DFT results

[rev-vdW-DF2] Cr3InO4Cl4 [Fmm2], nanosheet, 2-layer slab: energy of cleavage = 0.22 J m⁻²
[r²SCAN+D3(BJ)] TiPBr [P3m1], sheet, 5 layers: energy of cleavage = 0.47 J m⁻²